Computed values

At the r2SCAN+rVV10 level, a shorted thin-film capacitor of wurtzite-structured Al$_{0.67}$Sc$_{0.33}$N(0001) with Ti-terminated TiN(111) as top and bottom electrodes (8 cation planes thick, ordered alloy with zigzag chains of the rarer cation, rock-salt TiN strained to fit the film, abrupt single-domain model, with 1 N added for each outermost cation at its top interface, polarized toward the top interface, planes counted from the interface that the polarization points away from) (remark: not checked against measurements; the electrode is strained by up to 5.6%) shows a DOS at the Fermi level in cation layer 1 of 0.077 per eV per cation, a DOS at the Fermi level in cation layer 2 of 0.0087 per eV per cation, a DOS at the Fermi level in cation layer 3 of 0.0010 per eV per cation, a DOS at the Fermi level in cation layer 4 of 0.00011 per eV per cation, a DOS at the Fermi level in cation layer 5 of 0.00012 per eV per cation and a DOS at the Fermi level in cation layer 6 of 0.00018 per eV per cation. At the r2SCAN+rVV10 level, a ferroelectric Pca2_1 Hf$_{0.5}$Zr$_{0.5}$O$_{2}$(001) film sandwiched between Cu(111) electrodes under short-circuit conditions (8-cation-layer ordered-alloy film, fcc Cu coherently strained to it, single domain, atomically abrupt interfaces, cubic fluorite as the polarization reference, P pointing from layer 1 to the last layer) (remark: not checked against measurements) shows a DOS at the Fermi level in cation layer 1 of 0.040 per eV per cation, a DOS at the Fermi level in cation layer 2 of 0.0019 per eV per cation, a DOS at the Fermi level in cation layer 3 of 0.00012 per eV per cation, a DOS at the Fermi level in cation layer 4 of 1.3e-05 per eV per cation, a DOS at the Fermi level in cation layer 5 of 4.2e-05 per eV per cation and a DOS at the Fermi level in cation layer 6 of 0.00051 per eV per cation. According to r2SCAN+rVV10, a shorted capacitor of polar (Pca21) Hf0.5Zr0.5O2 (001) between Ta(001) electrodes (8 cation planes thick, ordered alloy, bcc Ta strained to fit the film, abrupt single-domain model, polarization counted from cubic fluorite, planes counted from the interface that the polarization points away from) (remark: not checked against measurements) has a DOS at the Fermi level in cation layer 1 of 0.16 per eV per cation, a DOS at the Fermi level in cation layer 2 of 0.010 per eV per cation, a DOS at the Fermi level in cation layer 3 of 0.00071 per eV per cation, a DOS at the Fermi level in cation layer 4 of 6.3e-05 per eV per cation, a DOS at the Fermi level in cation layer 5 of 9.3e-05 per eV per cation and a DOS at the Fermi level in cation layer 6 of 0.00099 per eV per cation. According to r2SCAN+rVV10, a ferroelectric Pca2_1 Hf$_{0.5}$Zr$_{0.5}$O$_{2}$(111) film sandwiched between Ru(0001) electrodes under short-circuit conditions (6 cation planes thick, ordered alloy, hcp Ru strained to fit the film, abrupt single-domain model, polarization counted from cubic fluorite, with 1 O removed for each outermost cation at its top interface, polarized toward the top interface, planes counted from the interface that the polarization points away from) (remark: not checked against measurements) has a DOS at the Fermi level in cation layer 1 of 0.096 per eV per cation, a DOS at the Fermi level in cation layer 2 of 0.0057 per eV per cation, a DOS at the Fermi level in cation layer 3 of 0.00032 per eV per cation, a DOS at the Fermi level in cation layer 4 of 0.00075 per eV per cation, a DOS at the Fermi level in cation layer 5 of 0.017 per eV per cation and a DOS at the Fermi level in cation layer 6 of 0.25 per eV per cation. At the r2SCAN+rVV10 level, a ferroelectric Pca2_1 Hf$_{0.5}$Zr$_{0.5}$O$_{2}$(001) film sandwiched between W(110) electrodes under short-circuit conditions (8 cation planes thick, ordered alloy, bcc W strained to fit the film, abrupt single-domain model, polarization counted from cubic fluorite, with La in place of all the outermost cations and 1/2 O removed for each outermost cation at its top interface, polarized toward the top interface, planes counted from the interface that the polarization points away from) (remark: not checked against measurements) shows a DOS at the Fermi level in cation layer 1 of 0.090 per eV per cation, a DOS at the Fermi level in cation layer 2 of 0.0055 per eV per cation, a DOS at the Fermi level in cation layer 3 of 0.00029 per eV per cation, a DOS at the Fermi level in cation layer 4 of 2.6e-05 per eV per cation, a DOS at the Fermi level in cation layer 5 of 4.6e-05 per eV per cation and a DOS at the Fermi level in cation layer 6 of 0.00056 per eV per cation. At the r2SCAN+rVV10 level, a shorted capacitor of polar (Pca21) Hf0.5Zr0.5O2 (001) between RhAl(110) electrodes (8 cation planes thick, ordered alloy, CsCl-type RhAl strained to fit the film, abrupt single-domain model, polarization counted from cubic fluorite, polarized from bottom to top, with one O moved from the film's outermost layer into the electrode at the top interface, one per 79 Å², neutral cell, planes counted from the interface that the polarization points away from) (remark: not checked against measurements; an electrode reconstructed; the defect is spread over several sites) shows a DOS at the Fermi level in cation layer 1 of 0.034 per eV per cation, a DOS at the Fermi level in cation layer 2 of 0.0016 per eV per cation, a DOS at the Fermi level in cation layer 3 of 0.00014 per eV per cation, a DOS at the Fermi level in cation layer 4 of 1.3e-05 per eV per cation, a DOS at the Fermi level in cation layer 5 of 3.2e-05 per eV per cation and a DOS at the Fermi level in cation layer 6 of 0.00043 per eV per cation. At the r2SCAN+rVV10 level, a shorted capacitor of polar (Pca21) HfO2 (111) between V-ended VN(111) electrodes (6 cation planes thick, rock-salt VN strained to fit the film, abrupt single-domain model, polarization counted from cubic fluorite, planes counted from the interface that the polarization points away from) (remark: not checked against measurements; the electrode is strained by up to 7.3%; an electrode reconstructed) shows a DOS at the Fermi level in cation layer 1 of 0.090 per eV per cation, a DOS at the Fermi level in cation layer 2 of 0.0044 per eV per cation, a DOS at the Fermi level in cation layer 3 of 0.00029 per eV per cation, a DOS at the Fermi level in cation layer 4 of 0.00017 per eV per cation, a DOS at the Fermi level in cation layer 5 of 0.0040 per eV per cation and a DOS at the Fermi level in cation layer 6 of 0.072 per eV per cation. According to r2SCAN+rVV10, a polar o-phase (Pca21) Hf$_{0.5}$Zr$_{0.5}$O$_{2}$ (001) layer between two grounded Si-terminated CoSi$_{2}$ (001) contacts (8 cation planes thick, ordered alloy, fluorite-type CoSi2 strained to fit the film, abrupt single-domain model, polarization counted from cubic fluorite, planes counted from the interface that the polarization points away from) (remark: not checked against measurements; the electrode is strained by up to 5.1%) has a DOS at the Fermi level in cation layer 1 of 0.052 per eV per cation, a DOS at the Fermi level in cation layer 2 of 0.0058 per eV per cation, a DOS at the Fermi level in cation layer 3 of 0.00021 per eV per cation, a DOS at the Fermi level in cation layer 4 of 1.5e-05 per eV per cation, a DOS at the Fermi level in cation layer 5 of 2.8e-05 per eV per cation and a DOS at the Fermi level in cation layer 6 of 0.00037 per eV per cation. According to r2SCAN+rVV10, a metal–ferroelectric–metal stack (P4mm PbTiO$_{3}$ (001) film, RuAl (001) electrodes with Ru termination, short-circuited) (thickness 17 cation planes, terminated by PbO, RuAl in the CsCl structure strained to match the ferroelectric, abrupt junctions, single-domain state, plane 1 at the interface that P points away from) (remark: not checked against measurements; the electrode is strained by up to 8.0%) has a DOS at the Fermi level in cation layer 1 of 0.047 per eV per cation, a DOS at the Fermi level in cation layer 2 of 0.031 per eV per cation, a DOS at the Fermi level in cation layer 3 of 0.0022 per eV per cation, a DOS at the Fermi level in cation layer 4 of 0.00067 per eV per cation, a DOS at the Fermi level in cation layer 5 of 4.1e-05 per eV per cation and a DOS at the Fermi level in cation layer 6 of 1.5e-05 per eV per cation. According to r2SCAN+rVV10, the LaNiO$_{3}$(001)/Pca2_1-ZrO$_{2}$(001)/LaNiO$_{3}$(001) heterostructure in short circuit with LaO electrode termination at both interfaces (8 cation planes thick, cubic perovskite LaNiO3 strained to fit the film, abrupt single-domain model, polarization counted from cubic fluorite, planes counted from the interface that the polarization points away from) (remark: not checked against measurements; the electrode is strained by up to 5.7%; an electrode reconstructed) has a DOS at the Fermi level in cation layer 1 of 0.0044 per eV per cation, a DOS at the Fermi level in cation layer 2 of 0.00031 per eV per cation, a DOS at the Fermi level in cation layer 3 of 1.5e-05 per eV per cation, a DOS at the Fermi level in cation layer 4 of 1.2e-06 per eV per cation, a DOS at the Fermi level in cation layer 5 of 4.3e-07 per eV per cation and a DOS at the Fermi level in cation layer 6 of 3.7e-06 per eV per cation. According to r2SCAN+rVV10, a WSi$_{2}$(110)/FE-ZrO$_{2}$(001) (Pca2_1)/WSi$_{2}$(110) junction at zero bias (short circuit) (8 cation planes thick, tetragonal WSi2 strained to fit the film, abrupt single-domain model, polarization counted from cubic fluorite, planes counted from the interface that the polarization points away from) (remark: not checked against measurements; the electrode is strained by up to 7.2%) has a DOS at the Fermi level in cation layer 1 of 0.048 per eV per cation, a DOS at the Fermi level in cation layer 2 of 0.0025 per eV per cation, a DOS at the Fermi level in cation layer 3 of 0.00015 per eV per cation, a DOS at the Fermi level in cation layer 4 of 1.3e-05 per eV per cation, a DOS at the Fermi level in cation layer 5 of 2.9e-05 per eV per cation and a DOS at the Fermi level in cation layer 6 of 0.00038 per eV per cation. According to r2SCAN+rVV10, a shorted capacitor of wurtzite AlN (0001) between SrO-ended SrMoO3(001) electrodes (8 cation planes thick, cubic perovskite SrMoO3 strained to fit the film, single domain, planes counted from the interface that the polarization points away from) (remark: not checked against measurements; an electrode reconstructed; an interface reacted) has a DOS at the Fermi level in cation layer 1 of 0.00020 per eV per cation, a DOS at the Fermi level in cation layer 2 of 4.1e-05 per eV per cation, a DOS at the Fermi level in cation layer 3 of 9.3e-06 per eV per cation, a DOS at the Fermi level in cation layer 4 of 2.3e-05 per eV per cation, a DOS at the Fermi level in cation layer 5 of 0.00029 per eV per cation and a DOS at the Fermi level in cation layer 6 of 0.0012 per eV per cation.